(101) surface of α-cristobalite SiO₂ with a single-silanol density of 4.9 nm⁻², etch step (*CH2)SiF3 + HF(g) + H2O(g) → *CH3 + H2O(g) + SiF4(g) (HF breaking the last Si-C back bond, with H2O as the proton's relay), 1.63 nm² cell by HSE06-D3(BJ)//r²SCAN+rVV10 with a CCSD(T) cluster correction (remark: r2SCAN+rVV10 missed its lab check on barriers) → Ea (from the adsorbed state) 2.02 eV, transition-state energy relative to the separated reactants 0.74 eV, reverse activation energy relative to the adsorbed products 2.48 eV
Ge(110), with one H on each top Ge atom, etch step (*Ge)(*GeH)2Ge• + COF2(g) → (*Ge)(*GeH)2GeF + COF(g) (the dangling bond taking F from COF2), 1.36 nm² cell by HSE06-D3(BJ)//r²SCAN+rVV10 (remark: this method missed its lab check on barriers; semilocal DFT tends to lower or remove radicals' barriers) → Ea (from the adsorbed state) 1.50 eV, transition-state energy relative to the separated reactants 1.33 eV, reverse activation energy relative to the adsorbed products 0.97 eV, overall Ea (max. rise from any state to a later one, incl. desorption) 1.50 eV